{"formula": "B31 rhodium monogermanide", "xc": "r2SCAN", "magnetization M [Bohr magnetons per atom]": 0.0}
{"formula": "GeMgNi", "sg": "Pnma, no. 62", "case": "(100) slab, spin-restricted", "xc": "r2SCAN", "surface energy σ [J/m2]": 1.2}
{"formula": "LaCrO4", "sg": "P21/c", "xc": "HSE06", "computed direct band gap [eV]": 2.39, "D_calc [g/cm³]": 5.15, "formation energy with respect to competing phases [meV per atom]": 14}
{"formula": "CaLu2O4", "sg": "Pnma, no. 62", "xc": "r2SCAN", "shear modulus G [GPa]": 75, "Young's modulus [GPa]": 187.1}
{"formula": "AsMn2O6Sb", "sg": "Pnma, no. 62", "xc": "r2SCAN+U", "maximum magnetic moment on an individual atom [Bohr magnetons]": 4.12, "Js [T]": 0.00, "E(lowest non-FM order) − E(FM) [meV per magnetic atom]": -7}
{"formula": "AlTi2V2N3", "sg": "P63/mmc", "case": "no spin", "xc": "r2SCAN", "shear modulus G [GPa]": 151, "Young's modulus [GPa]": 371}
{"formula": "rubidium hexachlorotechnetate (Rb2TcCl6)", "sg": "Fm-3m, no. 225", "xc": "the RPA on the spins' coupling (on r2SCAN+U's orbitals)", "E_AFM − EFM (RPA) [meV per magnetic atom]": -5}
{"formula": "CaPbTe2", "sg": "P4/nmm", "xc": "r2SCAN+rVV10", "atomic volume [Å³/atom]": 33}